Simulation summary

Within DFT (PBEsol), As₂GaIn (Cm) is found to have a volume of 25.3 Å³/atom.